Computed values

| crystal | space group | system | method | remark | result |
|---|---|---|---|---|---|
| Sr₃MgFe₂O₉ | No. 164 | - | GGA-PBEsol | - | total magnetic moment per atom 0.00 μB per atom |
| Ga₂Al₄P₅As | No. 156 | -1.5% biaxial strain in the (0001) plane | r²SCAN | - | average volume per atom 20.3 Å³/atom |
| xenon(II) fluoride | No. 139 | at 8 GPa | HSE06+D3 | - | calculated smallest valence-to-conduction band gap at the same k-point 3.736 eV |
| SnMoS4 | P2/m | - | SOGGA | - | DOS near EF (about ±0.2 eV) 0.413 states/eV per atom |
| MgSnO2 | Pmmn | - | r²SCAN | - | formation energy per atom -1.86 eV atom⁻¹ |
| HfPtO4 | C2/m | - | SevenNet-0+D3(BJ) (machine-learned potential) | without LO-TO splitting | ω_max(Γ) 558 cm⁻¹ |
| Y₂Co₅P₂ | No. 123 | - | PBEsol+DMFT | - | maximum PM-phase persistent d-shell moment 0.482 μB; largest equal-time local magnetic moment of any d shell 1.468 μB; mass enhancement m*/m 1.598 |
| MgInSnSb | No. 99 | -0.75% uniaxial strain along [001] | WC | doubtful | DOS near EF (about ±0.2 eV) 0.416 states/eV per atom; average band velocity magnitude at EF 9.307 10⁵ m/s |
| Ga₂AlB₂As₅ | No. 8 | +1% biaxial strain in the (010) plane | r²SCAN | - | longest B–neighbour distance in the first coordination sphere 2.222 Å; out-of-plane strain normal to (010) -0.410 % |
| indium(II) oxide | No. 92 | - | r²SCAN | - | calculated band-gap energy 2.83 eV |
| Hf₃SiO₈ | No. 121 | - | vdW-DF2 | - | formation energy per atom -3.64 eV atom⁻¹ |
| ZrTi2MoZn2 | Cmmm | - | r²SCAN | - | average volume per atom 16.6 Å³/atom |